Q: What does MACE-MPA-0 (machine-learned potential) give for ordered AlAs₀.₅Sb₀.₅ (space group #156)?
A: The compression modulus is 61 GPa.

Q: What does PET-OMat-S (machine-learned potential) give for Ba2CrVS6 (space group P-3m1)?
A: The compression modulus is 48 GPa.

Q: What does EAM (force field) give for PtCoFe₆ (space group #166)?
A: The compression modulus is 213 GPa.

Q: What does DFT (PBE) give for B2 PtAl (space group #221)?
A: The compression modulus is 184 GPa.

Q: What does DFT (PBE) give for vacancy-ordered double perovskite Cs₂MoCl₆?
A: The compression modulus is 9 GPa.

Task: estimate the PET-OMat-S (machine-learned potential) result for ScNbSi₂ (space group #38).
Answer: compression modulus 111 GPa

Task: estimate the DFT (PBE) result for MnZn₃ (space group #221) (remark: not the ground state).
Answer: compression modulus 89 GPa

Q: What does PET-OMAD-S+D3(BJ) (machine-learned potential) give for ordered AlSe₀.₇₅S₀.₂₅ (space group #156)?
A: The compression modulus is 38 GPa.